Computed values

* AgY4SeS2 in P2/m, neutral Se on the S site (site 1 of 2), 32-atom simulation cell, with respect to the elemental phases: GGA-PBEsol formation energy 0.57 eV
* chalcopyrite CuGaS2 in I-42d, Bi substituting for S, 1 in 16: HSE06 substitution energy 2.99 eV
* Pb3SnS4 in Pmn21, Se substituting for S (site 2 of 3), 1 in 16: SCAN (remark: doubtful: it includes the strain energy of another functional's geometry) substitution energy 0.11 eV
* MnPdNi in P-6m2: HSE06 theoretical band gap 0.00 eV
* β-NaFeO2-type MgSiN2, Si-site B, 1 out of 8: GGA-PBEsol substitution energy 3.60 eV
* SnGe3SeTe3 in Pm: HSE06 theoretical widest gap near the Fermi level 0.604 eV, theoretical gap between filled and empty levels 0.604 eV
* MnFe2Ni3 in Amm2, (110) surface, 3.7 Å film: GGA-PBEsol density of states within about 0.2 eV of the Fermi level 1.101 states/eV per atom, spin polarisation near the Fermi level -66.21 %, largest spin moment on one atom 3.670 μB
* (10-10)-oriented Sn3AuCa3Ge2 surface in P-62m, film thickness 19.6 Å: HISS work function 3.09 eV
* Pd5ScSb in P4/mmm, neutral Pd monovacancy (12-fold site), 28-atom supercell: GGA-PBEsol density of states within about 0.4 eV of the Fermi level 0.268 states/eV per atom
* TaNiGe in Pnma: HSE06 (remark: doubtful: it includes the strain energy of another functional's geometry) formation energy -0.52 eV/atom
* Ag16SiGe in C2/m: vdW-DF3-opt1 (remark: doubtful: it includes the strain energy of another functional's geometry) energy of mixing from Ag8Ge and Ag8Si in the I4/mmm structure 0.239 meV/atom
* (110)-oriented ZnCuPtTa surface in F-43m, film thickness 13.0 Å: OFR2 work function 4.56 eV